Within r2SCAN+rVV10, (Li, Si)-codoped GaN in the rocksalt structure (4.17% and 8.33% of cation sites, respectively) (σ = 0, single SQS configuration, Ga₄₂Si₄Li₂N₄₈) is found to have a V/N_cation of 18.40 Å^3. Within DFT (r2SCAN), an In atom (neighbours O at 2.10, 2.11, 2.12 and 2.16 Å; H at 1.99 Å; nearest metal In at 3.09 Å; 1.99 Å from the defect) at an O vacancy holding two H (charge 0; as two H on metals; the missing O was bonded to 4 In; nearest metals In at 2.0 Å, In at 2.2 Å, In at 2.3 Å, In at 2.4 Å and In at 3.3 Å) in In₂O₃ in the amorphous phase (remark: such values missed their lab check, which had only other elements; a learned potential made the glass) is found to have a ¹¹⁵In nuclear quadrupole coupling constant (C_Q) of -151 MHz and an asymmetry parameter of the nuclear quadrupole interaction of 0.10. a Si vacancy near the interface of SiO2 on 4H-SiC(1-100) (2.1 Å into the 4H-SiC from interface 2, at a site bonded to 4 C) was studied in hybrid DFT (HSE06) (remark: one site in one model; a metastable level; this method missed its lab check), where its thermodynamic transition level ε(-1/-2) relative to the 4H-SiC valence band maximum equals 2.65 eV, its -1/-2 transition level below the CBM of 4H-SiC equals 0.48 eV, its thermodynamic transition level ε(-1/-2) relative to the valence band maximum of amorphous SiO₂ equals 5.15 eV and its trap depth below the conduction band of amorphous SiO₂, -1/-2 transition equals 2.32 eV. The V_N–I complex in TaN [P-6m2] (I adjacent to 6 Ta and 8 N, including the cost of creating the N vacancy, relative to gas-phase I2 and pure nitrogen) was studied in DFT (r2SCAN) (remark: not checked against measurements; the small cell strains the trapped impurity, raising its energy), where its dissolution energy neglecting zero-point vibrations equals 12.80 eV and its solution energy E_sol including zero-point energy equals 12.85 eV. Within RPBE on r2SCAN geometries, tungsten diffusion via vacancies in AlSc [Pm-3m] (starting from an W_Sc–V_Sc pair, whose minimum-energy arrangement puts W on the Al sublattice) (remark: not checked against measurements; the host rearranges differently round the pair and the lone vacancy) is found to have a solute–vacancy binding enthalpy at 0 K (positive when the pair is bound) of 0.75 eV. One triplet O2 molecule in amorphous As2Se3 (at one cell's bottleneck, centred 2.22 Å from the nearest atom of the undisturbed glass, closest contact O to As 2.83 Å) was studied in rev-vdW-DF2 on r2SCAN+rVV10 geometries (remark: not checked against measurements; a learned potential made the glass; the search can miss sites where the gas takes an electron or reacts; what the saddle joins is unconfirmed; one of the path's saddles is unconfirmed, so the barrier may be too low; the top is approximate, as no saddle converged), where its bottleneck energy of the easiest permeation path through the glass, relative to the permeant in vacuum equals 0.34 eV and its diffusion energy barrier ΔE_diff (top of the easiest pathway through the glass, with the lowest-energy site as zero) equals 0.52 eV. the complexation reaction [SnCl₂(H₂O)] + Cl⁻ ⇌ [SnCl₃]⁻ + H₂O in aqueous solution was studied in ωB97M-V/SMD//B3LYP-D4 with no outer waters (remark: this method missed its lab check; the method's mean absolute error on like measurements is 9.3 log units), where its log10 of the stability constant at 25 °C equals 8.7 and its standard-state reaction Gibbs free energy (25 °C) equals -49.8 kJ mol⁻¹. the reaction Ni(iPr-amd)2(g) + 2 SiH4(g) → NiSi2(s) + 2 CH3CH(CH3)NCHCH3(g) + 2 CH3CHCH2(g) + H2(g) + 2 NH3(g) (iPr-amd: N,N'-diisopropylacetamidinate) was studied in optB88-vdW//rev-vdW-DF2 (remark: this method missed its lab check, putting depositions too far uphill), where its ZPE-uncorrected reaction energy (electronic energies only) equals -1.24 eV, its thermodynamic driving force as ΔG of reaction at 200 °C, each gas at 1 bar equals -4.36 eV, its thermodynamic driving force as ΔG of reaction at 300 °C, each gas at 1 bar equals -5.04 eV and its thermodynamic driving force as ΔG of reaction at 400 °C, each gas at 1 bar equals -5.70 eV. Within r2SCAN on HSE06 geometries, Cd_Si in beta-Si₃N₄ [P6₃/m] (charge 0, spin 1, about Cs symmetry, nucleus: Cd with 4 N at 2.03 to 2.13 Å, part of the defect, 2.1 Å from the atom with the most spin) (remark: the isotropic part lacks core polarization) is found to have an isotropic hyperfine parameter a(¹¹¹Cd) of 115 MHz and an axial part (A∥ − a_iso)/2 of the cadmium-111 hyperfine interaction of -6.40 MHz. Within r2SCAN+rVV10, polar orthorhombic (Pca21) Hf0.5Zr0.5O2 with Gd on 12.5% of the cation sites and F on 6.25% of the anion sites (stress-free, one quasi-random Hf14Zr14Gd4O60F4 cell, single domain, axis 1 the long one and 3 along the polarization as counted from fluorite) (remark: not checked against measurements) is found to have a piezoelectric tensor component d33 of -2.7 pm/V, a piezoelectric tensor component d31 of -1.7 pm/V, a piezoelectric tensor component d32 of -2.2 pm/V, a piezoelectric tensor component d15 of -2.0 pm/V, a piezoelectric tensor component d24 of 7.7 pm/V and a d33,f with in-plane substrate clamping, along c of -3.99 pm/V. CH₃I adsorbed on θ-CuAl₂(101) (Al/Cu-terminated) was studied in rev-vdW-DF2 (remark: this method missed its lab check on binding energies), where its harmonic Gibbs free energy of adsorption at 10 Pa and 200 °C equals 0.64 eV, its harmonic Gibbs free energy of adsorption at 10 Pa and 300 °C equals 0.85 eV and its harmonic Gibbs free energy of adsorption at 10 Pa and 400 °C equals 1.05 eV. Within DFT (r2SCAN), a single interstitial Ir atom in a-MgSiO₃ (charge: +1, configurational average over supercells) (remark: not checked against measurements; a learned potential made the glass) is found to have a migration barrier over 10 Å from the lowest-energy site of 2.65 eV. Within rev-vdW-DF2, the band of the bend of OH bonded to Si (mixed with the motion of the slab's own bonds; the lower in wavenumber of 2 such; one mode per cell) at the reacting site before the step O-H* + Si(nPr)Cl3 → O-Si(nPr)Cl2* + HCl on amorphous SiO₂ surface model (OH coverage = 4.1 nm⁻²) (1.5 nm² surface cell) (remark: such values missed their lab check in r2SCAN+rVV10; one small patch, and a learned potential made the glass; less sure, as it couples to atoms that were held) is found to have a harmonic vibrational wavenumber ν̃ of 817 cm-1. Within r2SCAN+rVV10, polar orthorhombic (Pca21) HfO2 with Y on 6.25% of the cation sites and compensating vacancies on 1.56% of the O sites ((001) film at -3% biaxial strain, one quasi-random Hf30Y2O63 cell, uniform polarization reversal with the polar and spacer layers swapping roles) is found to have a VTS per cation of 32.07 Å^3 and a calculated Eg (at the transition state) of 4.2 eV. Within hybrid DFT (HSE06), in-plane S_Se + V_Se pair in a suspended 2H-WSe₂ monolayer (remark: not checked against measurements) is found to have a neutral formation energy from α-S and solid Se of 2.53 eV. Within harmonic transition-state theory on rev-vdW-DF2, the reaction CN* → C* + N* on Al/Co-terminated CoAl(110) precovered with 4.4 N per nm² (supercell area of 0.91 nm²) (remark: this method missed its lab check on clean surfaces' barriers; the surface itself rearranges) is found to have a log10 of the rate constant of the forward reaction in s⁻¹ at 200 °C of -9.5, a log10 of the rate constant of the forward reaction in s⁻¹ at 300 °C of -5.5 and a log10 of the rate constant of the forward reaction in s⁻¹ at 400 °C of -2.8.